Q: What does HISS give for C_O accompanied by added H near the interface of an a-SiO2 layer on a-InGaZnO4 (model #2) (6.6 Å into the amorphous InGaZnO4 from interface 1) (remark: one site in one model; includes a wider rearrangement of the stack; not checked against measurements)?
A: The energy released on binding a free H atom, with the defect in charge state +2 both before and after is 2.38 eV and the energy released on binding a free H atom, with the defect in charge state +1 both before and after is 2.98 eV.